Computed values

| compound | case | functional | remark | ²⁷Al quadrupolar coupling constant [MHz] | spin-up minus spin-down electron count in the atom's Voronoi cell [electrons] |
|---|---|---|---|---|---|
| α-Al$_2$O$_3$ | Al vacancy, charge +1, spin 1, about C1 symmetry, nucleus: Al with 6 O at 1.84 to 2.01 Å, 1.87 Å from the atom with the most spin, mean of 2 alike | DD-PBE0 on HSE06 geometries | the state is in doubt | -2.35 | -0.004 |
| w-AlN | C atom occupying a N lattice site, charge 0, spin 1/2, about Cs symmetry, nucleus: Al with 3 N at 1.87 to 1.89 Å and 1 C at 2.03 Å, 2.03 Å from the atom with the most spin | DD-PBE0 on HSE06 geometries | - | 8.92 | 0.080 |